DFT results

1. MgCaF$_{2}$I$_{2}$ in R$\bar{3}$m, lattice parameters set to CaCdF$_{2}$I$_{2}$ values: DFT (PBE) mean distance to the nearest neighbour 2.362 Å, mean distance from the Mg site to its 2 nearest neighbours 2.603 Å
2. Mn2Fe5CoB4 in Pm: PET-OMat-S (machine-learned potential) (remark: without LO-TO splitting) top optical phonon 561 cm⁻¹
3. Sc2InGaO6 in R3, -2.25% biaxial strain in the (0001) plane, other dimensions held: DFT (PBEsol) mean in-plane stress, positive in tension -12.10 GPa
4. HgCd$_{3}$Mg$_{2}$Te$_{6}$ in Cm: DFT (PBE) shortest distance from Te to its first shell of neighbours 2.819 Å, longest distance from Te to its first shell of neighbours 2.886 Å